First-principles data

formula & system & theory & remark & filled Kohn-Sham defect level relative to the conduction band minimum, charge 0 [eV] \\
\hline
oxygen vacancy (V_O) in a-SnO$_2$ & mean over 3 sites with 2 Sn around the O site & HSE06 & a learned potential made the glass; probably too shallow; leaves out levels buried in the valence band; some of its traps are shallow in r2SCAN, and may ionise in a larger cell & -1.36 \\